At the r2SCAN+rVV10 level, the band of the bend of OH bonded to Si (mixed with the Si-O stretch of OH bonded to Si; bend of OH bonded to B; the highest in wavenumber of 3 such; 2 modes per cell) at the reacting site before the step B-O-H* + HfCl4 → B-O-HfCl3* + HCl (earlier: BCl3 binds at O-H and loses Cl as HCl, then H2O replaces the grafted group's Cl with OH, releasing HCl (twice)) on hydroxylated α-cristobalite SiO₂(101) (single silanols, 4.9 OH/nm²) (1.6 nm² supercell) (remark: such values missed their lab check in r2SCAN+rVV10) shows a position of the band's lowest-lying mode in the harmonic approximation of 992 cm-1 and a ν̃_harm of the band's highest-wavenumber component of 997 cm-1.